First-principles data

According to r²SCAN, a (10-11)-oriented surface of MgPt2Si (space group P6_3/mmc) has a work function φ of 4.1 eV.
According to r²SCAN, a (1 1 1)-oriented surface of MnP-type PdGe has a work function φ of 4.7 eV.
At the r²SCAN level, the (001) surface of K4Sc14Se21 (space group C2/m) shows a work function φ of 1.0 eV.
At the r²SCAN level, a (0 1 0)-oriented surface of Th2TiN3 (space group Immm) shows a work function φ of 2.9 eV.
At the r²SCAN level, a (0 1 0)-oriented surface of FeRuPtGe (space group Pmn2_1) shows a work function φ of 4.7 eV.
At the r²SCAN level, a (0 2 1)-oriented surface of Ti3WC4 (space group Cmmm) shows a work function φ of 3.8 eV.
According to r²SCAN, a (1 1 0)-oriented surface of PdTeO4 (space group Cmmm) has a work function φ of 4.5 eV.
According to r²SCAN, a (2 2 1)-oriented surface of BaMg4Si2 (space group P4_2/mnm) has a work function φ of 3.4 eV.
According to r²SCAN, a (11-20)-oriented surface of ordered Cs0.25K0.75 (space group P6_3/mmc) has a work function φ of 2.1 eV.
At the r²SCAN level, a (2 1 1)-oriented surface of Ho2InGe2 (space group P4/mbm) shows a work function φ of 3.9 eV.
At the r²SCAN level, a (10-10)-oriented surface of V5Mn4Fe (space group R-3m) shows a work function φ of 3.9 eV.
At the r²SCAN level, the (113) surface of V3Be2Si (space group Cmcm) shows a work function φ of 4.8 eV.